Ti6NbBi (Amm2), neutral Ti vacancy (site 2 of 4), 32-atom cell by DFT-r2SCAN → N(E) within ~0.4 eV of E_F 1.117 states/eV per atom
FeGaAl (I4mm), point defect Fe(Ga) (q = 0), 27-atom supercell, elemental reference states by r²SCAN+rVV10 (remark: doubtful: the cell, or its vacuum, may be too small for this result) → E_form 0.58 eV
Rb4Hg2O(010) surface (C2/m), 6.3-Å-thick slab by r²SCAN+D3(BJ)-ATM → WF 2.03 eV
Pt8Pd (I4/mmm) by DFT-PBEsol → softest optical mode frequency at q = 0 (negative if unstable) 104.7 1/cm
MgAl2B6(10-10) surface (P6/mmm), 18.2-Å-thick slab by DFT-HSE06 → WF 5.12 eV
Cd2SePo (I-42d) by PET-MAD-S 1.6 (machine-learned potential) → Voigt–Reuss–Hill shear modulus 12.39 GPa, VRH-averaged elastic modulus E 33.74 GPa, elastic constant C11 50.95 GPa, elastic constant C12 35.47 GPa, elastic constant C13 35.90 GPa, elastic constant C33 49.88 GPa
HfZr5C5 (P-1), neutral N interstitial, 33-atom cell, from the pure elements by PET-OMat-S (machine-learned potential) → E_form -4.10 eV
Zr3AuN (Pm-3m) by MS-PBEl → N(E) within ~0.4 eV of E_F 0.643 states/eV per atom